Computed values

1. Ta₈Ru₃Zn [P4/mmm], under 8 GPa pressure: PET-OMat-S (machine-learned potential) volume per atom 16.2 Å³/atom
2. ordered Ba₂.₅Sr₀.₅LaSn₄ [I4/mmm]: PET-MAD-S 1.6 (machine-learned potential) ΔH_f -0.75 eV atom⁻¹
3. LuV₂O₆ [C2/m]: r2SCAN volume per atom 13.8 Å³/atom
4. MnFe3PtNi [Pmm2]: HSE12 net spin moment 2.37 μB per atom